First-principles data

We ran LAK on r²SCAN geometries on an O atom (bonded to 1 In, 1 Ga and 1 Zn; 3.90 Å from the defect) at interstitial H (charge -1; as a hydroxyl; nearest metals Zn at 2.6 Å, In at 2.6 Å, In at 2.7 Å, Ga at 3.0 Å and In at 3.4 Å) in amorphous phase of InGaZnO4 (270 K/ps quench) (remark: such values missed their lab check; a learned potential made the glass; metals trap two of the electrons, and in HSE06 such forms are almost never as stable as charge +1) and found that its oxygen-17 quadrupolar coupling C_Q is 4.70 MHz.